DFT results

Q: What does harmonic transition-state theory on RPBE//rev-vdW-DF2 give for CH3CH2OH* → CH3CHOH* + H* on Rh(111) precovered with 1.3 hfac nm⁻² (1.57 nm² cell, hfac: hexafluoroacetylacetonate)?
A: The base-10 logarithm of the forward reaction rate constant in s⁻¹ at 200 °C is 5.6, the base-10 logarithm of the forward reaction rate constant in s⁻¹ at 300 °C is 6.8, the base-10 logarithm of the forward reaction rate constant in s⁻¹ at 400 °C is 7.7 and the log10 of the backward rate constant in site⁻¹ s⁻¹ at 300 °C and unit coverages is 7.6.

Task: estimate the PBEsol ΔSCF on r2SCAN geometries result for the vacancy-C pair (V_N–C_B) in hexagonal BN (at the measured lattice, charge 0, atom: C with 2 N at 1.38 Å, part of the defect) (remark: such values missed their lab check).
Answer: C 1s core-level binding energy shift relative to substitutional C on the N site in charge state -1 5.41 eV

Task: estimate the r2SCAN+rVV10 with HSE06 band edges result for Al-site Ta in Al2SbAs in P-4m2 (chemically ordered alloy, elemental reservoirs (Δμi = 0 for all species)) (remark: not checked against measurements).
Answer: defect formation energy at mid-gap 2.77 eV and stable charge state q at midgap EF 1 e

Task: estimate the ωB97X-D3(BJ) result for the gas-phase reaction RuCp2 + Si(OCH3)(OSiH3)3 → Ru(CH3O)Cp + Si(OSiH3)3(cyclo[CHCHCHCHCH]) (second reactant: a molecular model of a methoxy group; surface modeled: silica) (remark: another of the model's groups binds in the highest saddle, which may lie too low).
Answer: singlet TS entropy with respect to the isolated reactants (step 1 of 2, 298 K, 1 bar) -239.6 J/(mol K) and ZPE correction to the TS enthalpy relative to the isolated reactants (singlet surface, step 1 of 2) 4.4 kJ mol⁻¹

Q: What does r2SCAN give for an O atom (bonded to 3 Ga; 3.80 Å from the defect) at an O vacancy (charge 0; the missing O was bonded to 3 Ga; nearest metals Ga at 1.6 Å, Ga at 1.6 Å, Ga at 2.9 Å, Zn at 3.7 Å and Ga at 3.7 Å) in amorphous Ga-Zn-O with Ga:Zn = 5:1 (remark: such values missed their lab check; a learned potential made the glass)?
A: The ¹⁷O C_Q is 5.83 MHz and the asymmetry ηQ of the quadrupole coupling tensor is 0.13.

Task: estimate the r2SCAN result for an O atom (bonded to 4 In; 3.91 Å from the defect) at an O vacancy holding two H (charge +2; as one H on metal and a hydroxyl; the missing O was bonded to 2 In and 2 Zn; nearest metals Zn at 2.2 Å, In at 2.2 Å, Zn at 2.3 Å, In at 2.6 Å and In at 2.9 Å) in amorphous In-Zn-O with In:Zn = 2:1 (remark: such values missed their lab check; a learned potential made the glass; includes a lasting rearrangement of the glass).
Answer: ¹⁷O C_Q 2.51 MHz and asymmetry ηQ of the quadrupole coupling tensor 0.47

Task: estimate the r2SCAN result for the Cu-Zr pair (Cu_i–Zr_Si) in α-quartz SiO2 in P3221 (charge state +1).
Answer: average Bader charge of 2 Si atoms 4.1 Å from the defect center 3.25 e, Bader charge of one Si atom 4.2 Å from the defect center 3.26 e and Bader charge of one O atom 5.2 Å from the defect center -1.62 e

Task: estimate the r2SCAN+rVV10 result for H2 adsorbed on bare rutile SnO2(110) (coverage 0.78 per nm², intact) (remark: at best metastable, as a reacted form is lower in r2SCAN+rVV10).
Answer: minimum nonbonded H(ads)···Sn(surf) distance 2.52 Å and largest change in d(H–H) from the free to the adsorbed molecule 0.014 Å

Task: estimate the rev-vdW-DF2 result for Cl adatom on mixed-terminated (Ru/Si) CsCl-type RuSi(110) in the presence of 6.2 adsorbed P per nm² (0.97 nm² of surface per periodic cell) (remark: the surface itself rearranges).
Answer: minimum adsorbate–surface Cl–Si distance 2.14 Å

Task: estimate the TASK on r2SCAN+rVV10 geometries result for a short-circuited RuO2(100)/Hf0.5Zr0.5O2(001)/RuO2(100) capacitor with a polar Pca2_1 film and O-terminated electrodes (8 cation planes thick, ordered alloy, rutile RuO2 strained to fit the film, abrupt single-domain model, polarization counted from cubic fluorite, with 1/2 O removed and 1/2 N added for each outermost cation at its top interface, at the top electrode) (remark: the same calculation in r2SCAN+rVV10 missed its lab check; an electrode reconstructed; sensitive to spin; includes any change in the interface's bonding).
Answer: n-type SBH difference between polarization states (away from minus toward the electrode) 1.10 eV

Task: estimate the r2SCAN on HSE06 geometries result for the O-Si pair (O_i–Si_C) in 4H-SiC (4H polytype, charge -1, spin 1/2, on the hexagonal site of C, about Cs symmetry, nucleus: Si with 1 O at 1.82 Å and 4 Si at 2.15 to 2.24 Å, part of the defect and with the most spin) (remark: this charge is never the stable one; the isotropic part lacks core polarization).
Answer: Si-29 contact hyperfine constant -80.6 MHz and axial spin-dipolar term b of the ²⁹Si A-tensor (A∥ = a_iso + 2b) -17.5 MHz

Q: What does r2SCAN ΔSCF on HSE06 geometries give for a Zr atom (bonded to 6 O at 2.07 to 2.28 Å; 2.2 Å from the defect's centre; 4.0 Å into the orthorhombic Hf0.5Zr0.5O2 from the interface) at an O vacancy (charge +1; spin moment 1 μB; 4.5 Å into the orthorhombic Hf0.5Zr0.5O2 from the interface) in a stack of o-Hf0.5Zr0.5O2(100) on a-SiO2 (remark: atoms' shifts narrowly missed their lab check; one small model of the interface; the alloy is an ordered stand-in; the mean of any spin-split line; includes a move of the unpaired electrons, which photoemission may not show)?
A: The Zr 3d core-level shift from the average line within undefected orthorhombic-phase Hf0.5Zr0.5O2 is -0.57 eV.

Task: estimate the LC-ωPBE-D3(BJ)/SMD//B3LYP-D4 result for Si-Si bond cleavage in SiH(SiH3)2-SiH3 (a cluster model of silicon) by OH⁻ in aqueous solution (microsolvated by 4 extra waters, 1 mol/L etchant, associative route) (remark: this method missed its lab check; the change with temperature is unreliable).
Answer: log10 of the reaction rate per bond in 1/s from the Eyring equation at 80 °C with 1 M etchant 0.3

Q: What does HSE06 ΔSCF on r2SCAN+rVV10 geometries give for a C atom (in a molecule with no bond to the surface; bonded to 3 H and S) of intact adsorbed MeSO3H on Si(100)-(2×1):H,OH with one of each on every dimer and all OH along the same edge of the row (θ = 0.85 nm⁻²) (remark: not checked against measurements; the surface is metastable, as it has a lower form; at best metastable, as a reacted form is lower)?
A: The ΔBE(C 1s) vs. C bonded to 3 H and S in CH3SO3H(g) is -1.09 eV.

Task: estimate the transition-state theory with Eckart tunneling on PBE0-D3(BJ)//ωB97X-D3(BJ) result for the metathesis reaction Ti(CH3)2I2 + Al(CH3)3 → Ti(CH3)3I + Al(CH3)2I in the gas phase (remark: not checked against measurements; a lower saddle may exist; part of the path wasn't followed, so the barrier may be higher).
Answer: base-10 logarithm of the limiting high-pressure rate constant k∞ in cm³ molecule⁻¹ s⁻¹ at 100 °C -18.3, base-10 logarithm of the limiting high-pressure rate constant k∞ in cm³ molecule⁻¹ s⁻¹ at 200 °C -17.7, base-10 logarithm of the limiting high-pressure rate constant k∞ in cm³ molecule⁻¹ s⁻¹ at 300 °C -17.3 and base-10 logarithm of the limiting high-pressure rate constant k∞ in cm³ molecule⁻¹ s⁻¹ at 400 °C -17.0

Task: estimate the rev-vdW-DF2 result for the reaction SiH4* → SiH3* + H* on Si-terminated IrSi(011) (axes b < a < c) precovered with 2.5 CH2CHCH2 per nm² (1.57 nm² cell) (remark: not checked against measurements).
Answer: energy change of the surface reaction, each species adsorbed on its own -1.98 eV